According to r2SCAN+rVV10, trisilylamine adsorbed on Si(111), with one CH3 on each top Si atom (coverage 0.87 × 10¹⁴ cm⁻², molecular state) has a shortest nonbonded H···H distance between adsorbate and surface of 2.43 Å.